Simulation summary

| crystal | case | theory | remark | total energy relative to the ferroelectric orthorhombic phase (Pca21) [meV per formula unit] |
|---|---|---|---|---|
| ZrO2 with the monoclinic P21/c structure, Al acceptors on 12.5% of the cation sublattice, O-site vacancies (3.12%) providing charge compensation | 0 GPa, Zr28Al4O62 quasirandom supercell, single configuration | r2SCAN+rVV10 | not checked against measurements; the polar phase is strongly distorted | -13.3 |
| Sc:Hf0.5Zr0.5O2, monoclinic P21/c, with Sc on 6.25% of cation sites, compensating V_O on 1.56% and uncompensated V_O on 1.56% of O sites | 0 GPa, Hf15Zr15Sc2O62 quasirandom supercell, single configuration | r2SCAN+rVV10 | not checked against measurements | -32.3 |
| antipolar orthorhombic (Pbca) HfO2 with Ti on 18.8% of the cation sites | stress-free, one quasi-random Hf26Ti6O64 cell | PBEsol | not checked against measurements | -9.1 |
| antipolar orthorhombic (Pbca) HfO2 with Zr on 75% of the cation sites | stress-free, one quasi-random Zr24Hf8O64 cell | HSE06 on r2SCAN+rVV10 geometries | not checked against measurements | -9.0 |
| antipolar orthorhombic (Pbca) HfO2 with Sn on 6.25% of the cation sites | stress-free, one quasi-random Hf30Sn2O64 cell | r2SCAN+rVV10 | not checked against measurements | -18.5 |
| tetragonal (P42/nmc) HfO2 with Zr on 50% of the cation sites, with the dopants filling adjacent cation planes in turn, normal to the polar phase's c axis | stress-free, Hf16Zr16O64 cell | PBEsol | the same calculation in r2SCAN+rVV10 missed its lab check | 50.6 |
| HfO2:Y (monoclinic P21/c, Y = 6.25% of cations, compensating V_O = 1.56% of O sites, adjacent cation planes ⊥ polar-phase b filled sequentially with Y) | no external stress, supercell composition Hf30Y2O63 | LDA | not checked against measurements | -41.4 |
| Sc/Ta-codoped ZrO2 in the antipolar Pbca phase, 3.12 cation% Sc and 3.12 cation% Ta | 0 GPa, Zr30ScTaO64 quasirandom supercell, single configuration | LDA | not checked against measurements | -13.5 |
| Zn-substituted Pbca ZrO2 (antipolar orthorhombic), Zn/(all cations) = 9.38%, compensating O vacancy site fraction = 4.69% | 0 GPa, Zr29Zn3O61 quasirandom supercell, single configuration | r2SCAN+rVV10 | not checked against measurements | -17.4 |
| indium- and niobium-codoped Hf0.5Zr0.5O2, space group Pbcn (No. 60), cation-site fractions 12.5% In and 12.5% Nb | 0 GPa, Hf12Zr12In4Nb4O64 quasirandom supercell, single configuration | PBEsol | not checked against measurements | 41.5 |
| Sm-substituted Pbca HfO2 (antipolar orthorhombic), Sm/(all cations) = 12.5%, compensating O vacancy site fraction = 3.12% | 0 GPa, Hf28Sm4O62 quasirandom supercell, single configuration | HSE06 on r2SCAN+rVV10 geometries | not checked against measurements | 1.6 |
| antipolar orthorhombic (Pbca) Hf0.5Zr0.5O2 with Y on 3.12% of the cation sites, Gd on 3.12% of the cation sites and compensating vacancies on 1.56% of the O sites | stress-free, one quasi-random Hf15Zr15YGdO63 cell | r2SCAN+rVV10 | not checked against measurements | -12.7 |
| Zn:Hf0.5Zr0.5O2 in the non-polar Pbcn phase, with Zn on 3.12% of cation sites and compensating V_O on 1.56% of O sites | 0 GPa, Zr16Hf15ZnO63 quasirandom supercell, single configuration | r2SCAN+rVV10 | not checked against measurements | 99.8 |
| tetragonal (P42/nmc) phase of HfO2 doped with Mg on 9.38% of cation sites, with 4.69% of the O sites vacant for charge compensation | 0 GPa, Hf29Mg3O61 quasirandom supercell, single configuration | r2SCAN+rVV10 | this method missed its lab check; the tetragonal cell is distorted, and is tetragonal only on average; nearer to cubic than to tetragonal | -24.0 |
| Bi-substituted Pbca ZrO2 (antipolar orthorhombic), Bi/(all cations) = 6.25%, compensating O vacancy site fraction = 1.56% | 0 GPa, Zr30Bi2O63 quasirandom supercell, single configuration | HSE06 on r2SCAN+rVV10 geometries | not checked against measurements | -0.4 |
| antipolar orthorhombic Hf0.5Zr0.5O2 (Pbca) with 6.25 cat.% Gd, 3.12 cat.% Ti and charge-compensating oxygen vacancies (1.56% of O sites) | 0 GPa, Zr15Hf14Gd2TiO63 quasirandom supercell, single configuration | HSE06 on r2SCAN+rVV10 geometries | not checked against measurements | -3.8 |
| antipolar orthorhombic HfO2 (Pbca) with 3.12 cat.% La, 3.12 cat.% Sc and charge-compensating oxygen vacancies (1.56% of O sites) | 0 GPa, Hf30LaScO63 quasirandom supercell, single configuration | r2SCAN | not checked against measurements | -15.1 |
| La,Ga-codoped m-ZrO2 (P21/c), 6.25% La and 6.25% Ga per cation site, compensating V_O on 3.12% of O sites | 0 GPa, Zr28La2Ga2O62 quasirandom supercell, single configuration | r2SCAN+rVV10 | not checked against measurements; the polar phase is strongly distorted | -10.7 |
| titanium-doped Hf0.5Zr0.5O2, monoclinic P21/c polymorph, 3.12% cation-site doping | 0 GPa, Zr16Hf15TiO64 quasirandom supercell, single configuration | r2SCAN+rVV10 | not checked against measurements | -40.2 |
| monoclinic (P21/c) HfO2 with Zr on 25% of the cation sites | stress-free, one quasi-random Hf24Zr8O64 cell | HSE06 on r2SCAN+rVV10 geometries | not checked against measurements | -67.5 |
| monoclinic (P21/c) ZrO2 with Al on 12.5% of the cation sites and Ta on 12.5% of the cation sites | stress-free, one quasi-random Zr24Al4Ta4O64 cell | PBEsol | not checked against measurements | -58.9 |
| antipolar orthorhombic (Pbca) ZrO2 with Y on 12.5% of the cation sites and compensating vacancies on 3.12% of the O sites, with the dopants filling adjacent cation planes in turn, normal to the polar phase's a axis | no external stress, supercell composition Zr28Y4O62 | PBEsol | not checked against measurements; the polar phase is strongly distorted | -2.9 |
| tetragonal (P42/nmc) ZrO2 with La on 6.25% of the cation sites and compensating vacancies on 1.56% of the O sites, with the dopants filling adjacent cation planes in turn, normal to the polar phase's c axis | stress-free, Zr30La2O63 cell | r2SCAN+rVV10 | this method missed its lab check | -1.7 |
| tetragonal (P42/nmc) Hf0.5Zr0.5O2 with Ce on 18.8% of the cation sites | stress-free, one quasi-random Hf13Zr13Ce6O64 cell | r2SCAN | the same calculation in r2SCAN+rVV10 missed its lab check; the tetragonal cell is distorted, and is tetragonal only on average | 8.5 |